{"formula": "Ge(100)-(2×1), with one OH and one H on each dimer, and every OH on the same side of the row", "case": "Si atom (in Cl3Si; bonded to 3 Cl, and to O of the surface) of the adsorbed product of the step O-H* + SiCl4 → O-SiCl3* + HCl, coverage 0.78 per nm²", "xc": "r2SCAN+rVV10", "remark": "the product may have lower forms", "minimum Si–Cl bond length [angstrom]": 2.02, "largest bond length d(Si–Cl) [angstrom]": 2.05, "Si–O(surf) bond length [angstrom]": 1.59, "z coordinate relative to the highest non-hydrogen atom of the slab without adsorbate [angstrom]": 0.9}